First-principles data

- BeLiP (P4/nmm): hybrid DFT (HSE06) theoretical minimum vertical gap between the valence and conduction bands 2.23 eV, calculated density 2.02 g/cm^3; vs observed: density 1.98 g/cm³ (anti-PbFCl type)
- KAuS2 (C2/m): r2SCAN+rVV10 V/N 27 Å³/atom